Computed values

## monoclinic HfO2 (P21/c), F on O's site, threefold O site, charge -1
DFT-PBEsol results
shortest F–Hf interatomic distance: 2.15 Å
separation of fluorine from its 2nd nearest neighbouring hafnium atom: 2.17 Å
F–Hf distance (3rd nearest Hf atom): 2.27 Å
shortest F–O interatomic distance: 2.47 Å
separation of fluorine from its 2nd nearest neighbouring oxygen atom: 2.53 Å